A F substitutional on O (3-fold site) in InMn2GaO6 (space group #146) (on 1 of 24 sublattice sites) was studied in DFT-HSE06, where its calculated max. energy gap near EF equals 1.430 eV, its calculated energy of the lowest unoccupied state relative to the highest occupied state equals 1.430 eV, its net magnetic moment of the simulation cell (spin only) equals 33 μ_B and its highest spin magnetic moment among all atomic sites equals 4.286 μ_B.
Within DFT-HSE06, Sr substituting for Ba (9-fold site) in Ba3Hf2O7 (space group I4/mmm) (1 in 6) is found to have a calculated max. energy gap near EF of 5.150 eV and a calculated energy of the lowest unoccupied state relative to the highest occupied state of 5.150 eV.